First-principles data

CsNa2As (Fm-3m) by DFT-HSE06 -> formation enthalpy -0.32 eV per atom
PbWO5 (Cm) by DFT-HSE06 (remark: doubtful: it includes the strain energy of another functional's geometry) -> formation enthalpy -1.43 eV per atom